First-principles data

HfTiGe2O8 in #71, neutral Hf on the Ge site (Hf_Ge), 36-atom cell, from the pure elements | SevenNet-l3i5 (machine-learned potential) | defect formation energy: -5.4 eV
SnPt2S3Se3, neutral S vacancy (site 3 of 3) in a sheet, 27-atom cell, from the pure elements | GGA-PBE (remark: doubtful: it includes the strain energy of another functional's geometry) | defect formation energy: 2.1 eV
Hf5S2Se8 in P3m1, Sb substituting for Se (site 2 of 8), 12.5% Sb | PBEsol0 (remark: doubtful) | net spin moment of the cell: 0.000 μB | largest spin moment on one atom: 0.000 μB
InAlNSb in #156 | optB88-vdW | volume: 22 Å³/atom
LiAg2 in #164, (0001) facet, 20.6 Å film | r²SCAN | work function: 3.9 eV
Li2BiSbO6 in #146 | vdW-DF-cx | transverse speed of sound in a polycrystal: 2.392 km/s | elastic Debye temperature: 344.8 K
W2Mo2SSe7 in #8, neutral Mo vacancy (V_Mo) (site 1 of 2), 24-atom cell, from the pure elements | rev-vdW-DF2 (remark: doubtful: it includes the strain energy of another functional's geometry) | defect formation energy: 4.8 eV
Hf2N2S in #164, C on the N site (C_N), 25% C | r²SCAN (remark: doubtful: the moment doesn't fit the electron count, so bands are partly filled on this k-mesh) | computed widest gap near the Fermi level: 0.350 eV | computed gap between filled and empty levels: 0.000 eV
AgHgAsS3 in Cc, neutral Hg vacancy, 36-atom cell, from the pure elements | PBE+D3(BJ) (remark: doubtful: it includes the strain energy of another functional's geometry) | defect formation energy: 2.2 eV
Cd2HgSTe2 in Imm2, (010) surface, 6.7 Å film | HSE06@PBE | computed band gap: 1.5 eV
Ti2Pt2GeSi in R3m, (11-20) surface, 8.3 Å film | PET-OMat-S (machine-learned potential) | surface energy: 1.9 J/m2
Si2CGe in #31, (100) facet, 5.1 Å film | GGA-PBE | work function: 4.9 eV